We ran r2SCAN meta-GGA on Fe3CoB2 (space group Fmm2) and found that its mean bond length at the Co site for 15-fold coordination is 2.489 Å.